Computed values

amorphous InZnO_x (In/Zn = 5/1), defect-free, quenched sample 5 / r2SCAN ΔSCF (remark: such values missed their lab check; a learned potential made the glass) / shift in mean XPS binding energy difference (O 1s − In 3d), referenced to crystalline In2O3 -0.12 eV / shift in mean XPS binding energy difference (O 1s − Zn 2p), referenced to crystalline ZnO -0.53 eV
amorphous InZnO_x (In/Zn = 1/5), defect-free, quenched sample 6 / HSE06 ΔSCF on r2SCAN geometries (remark: such values missed their lab check; a learned potential made the glass) / shift in mean XPS binding energy difference (O 1s − In 3d), referenced to crystalline In2O3 0.01 eV / shift in mean XPS binding energy difference (O 1s − Zn 2p), referenced to crystalline ZnO -0.54 eV
amorphous In-Ga oxide (In:Ga = 3:1), defect-free, quenched sample 7 / HSE06 ΔSCF on r2SCAN geometries (remark: such values missed their lab check; a learned potential made the glass) / shift in mean XPS binding energy difference (O 1s − In 3d), referenced to crystalline In2O3 -0.05 eV / Δ[EB(O 1s) − EB(Ga 2p)] (mean binding energies, relative to crystalline β-Ga2O3) -0.38 eV
amorphous InZnO_x (In/Zn = 1/3), defect-free, quenched sample 7 / r2SCAN ΔSCF (remark: such values missed their lab check; a learned potential made the glass) / shift in mean XPS binding energy difference (O 1s − In 3d), referenced to crystalline In2O3 0.01 eV / shift in mean XPS binding energy difference (O 1s − Zn 2p), referenced to crystalline ZnO -0.46 eV